Within r²SCAN, H-containing C_Si complex near the SiO2/Si(001) interface (model no. 3) (3.6 Å into the Si from interface 1) (remark: one site in one model; not checked against measurements) is found to have a binding energy (positive if bound) relative to interstitial H 8.3 Å into the Si (Fermi level at the VBM of Si) of 0.86 eV, a binding energy (positive if bound) relative to interstitial H 8.3 Å into the Si (Fermi level at mid-gap of Si) of 1.24 eV and a binding energy (positive if bound) relative to interstitial H 8.3 Å into the Si (Fermi level at the CBM of Si) of 1.34 eV.